| formula | symmetry | case | method | remark | result |
|---|---|---|---|---|---|
| stibnite S3Sb2 | - | oxygen atom occupying a sulfur lattice site (O(S)), at the 4c position, 3 × Sb at ⟨d⟩ = 2.63 Å | r2SCAN+rVV10 | - | net atomic charge of O from Bader analysis, defect charge state 0 -1.24 e; net atomic charge of O from Bader analysis, defect charge state -2 -1.25 e |
| GaAl3P4 | P-43m | O on P's site, an ordered alloy | DFT (r2SCAN) | this charge state isn't settled | net atomic charge of O from Bader analysis, defect charge state +1 -1.76 e; net atomic charge of O from Bader analysis, defect charge state -1 -1.80 e |